DFT results

ωB97M-V/SMD//B3LYP-D4 with no outer waters predicts that the aqueous half-reaction [CrO3F]⁻ + 2 H2O + 3 H⁺ + 3 e⁻ ⇌ [CrF(OH)3(H2O)2]⁻ (remark: this method missed its lab check; the method's mean absolute error on like measurements is 0.49 V) has an E° vs SHE of 1.15 V.

r²SCAN-D4/SMD//B3LYP-D4 with 12 explicit outer waters predicts that the aqueous half-reaction [Ce(OH)3(H2O)4]⁺ + e⁻ ⇌ [Ce(OH)3(H2O)3] + H2O (remark: the method's mean absolute error on like measurements is 0.30 V; Ce's f orbital was held fixed, which can move it by several kJ/mol) has an E° vs SHE of 0.05 V.